Simulation summary

ZrHfGe2O8 (space group C2, No. 5), Al replacing Ge (site 1 of 2), site fraction 1/4 by DFT-r2SCAN => net spin magnetic moment per cell 1 μ_B, highest spin magnetic moment among all atomic sites 0.119 μ_B
Ti2ZrHfO8 (space group I-4m2, No. 119), neutral vacant Ti site (site 2 of 2), supercell size: 36 atoms by PW91 => net spin magnetic moment per cell 4 μ_B, highest spin magnetic moment among all atomic sites 0.761 μ_B
SnSi6C7 (space group R3m), P substituting for C (site 4 of 7), 14.3% P by DFT-PBEsol (remark: doubtful) => net spin magnetic moment per cell 0.266 μ_B, highest spin magnetic moment among all atomic sites 0.019 μ_B
Co4GeSi3 (space group R3), Zn substituting for Co (next to 6 Co, 1 Ge and 6 Si), 1 in 16 by optB88-vdW (remark: doubtful) => net spin magnetic moment per cell 0.295 μ_B, highest spin magnetic moment among all atomic sites 0.025 μ_B
carbon (C), N on a lattice site in a sheet, doped with 3.12% nitrogen by DFT-PBE (remark: doubtful: the moment doesn't fit the electron count, so bands are partly filled on this k-mesh) => net spin magnetic moment per cell 0.556 μ_B, highest spin magnetic moment among all atomic sites 0.062 μ_B
Ti3Sr2BaO9 (space group P-3m1, No. 164), neutral vacant Ti site (site 1 of 2), supercell size: 30 atoms by AM05 => net spin magnetic moment per cell 4 μ_B, highest spin magnetic moment among all atomic sites 0.544 μ_B
sodium orthoantimonate (Na3SbO4) (space group P-43n, No. 218), Sn replacing Sb, site fraction 1/4 by DFT-PBE => net spin magnetic moment per cell 1 μ_B, highest spin magnetic moment among all atomic sites 0.114 μ_B
HfGeO4 (space group Cmmm), N substituting for O (next to 1 Ge and 2 Hf), 6.25% N by DFT-PBEsol => net spin magnetic moment per cell 1 μ_B, highest spin magnetic moment among all atomic sites 0.715 μ_B
cubic Hf3N4 (space group I-43d), Si substituting for N, 1 in 16 by WC (remark: doubtful) => net spin magnetic moment per cell 0.481 μ_B, highest spin magnetic moment among all atomic sites 0.075 μ_B
Zr3GeO8 (space group I-42m, No. 121), neutral vacant Zr site (4-fold site), supercell size: 24 atoms by revPBE => net spin magnetic moment per cell 4 μ_B, highest spin magnetic moment among all atomic sites 0.688 μ_B
AlBN2 (space group Pmc21, No. 26), Si replacing B, site fraction 1/8 by DFT-PBEsol => net spin magnetic moment per cell 1 μ_B, highest spin magnetic moment among all atomic sites 0.101 μ_B
Hf2ZrBa3O9 (space group P4/mmm, No. 123), Ga replacing Hf, site fraction 1/4 by DFT (LDA) (remark: doubtful) => net spin magnetic moment per cell 0.075 μ_B, highest spin magnetic moment among all atomic sites 0.007 μ_B
orthorhombic magnesium silicon nitride (space group Pna21, No. 33), neutral vacant N site (site 1 of 2), supercell size: 32 atoms by DFT (LDA) => net spin magnetic moment per cell 1 μ_B, highest spin magnetic moment among all atomic sites 0.271 μ_B
galena (lead sulfide) (space group Fm-3m, No. 225), neutral S antisite on the Pb site, supercell size: 32 atoms by DFT-PBE (remark: doubtful: the moment doesn't fit the electron count, so bands are partly filled on this k-mesh) => net spin magnetic moment per cell 1.875 μ_B, highest spin magnetic moment among all atomic sites 0.455 μ_B
Zn3MgO4 (space group P-43m, No. 215), Cu replacing Zn, site fraction 1/12 by DFT-PBE => net spin magnetic moment per cell 1 μ_B, highest spin magnetic moment among all atomic sites 0.574 μ_B
NaK2Cl3 (space group P-3m1, No. 164), Cd replacing Na, site fraction 1/4 by revPBE (remark: doubtful: a missing or small moment may come from starting with too little spin, or none) => net spin magnetic moment per cell 0.000 μ_B, highest spin magnetic moment among all atomic sites 0.000 μ_B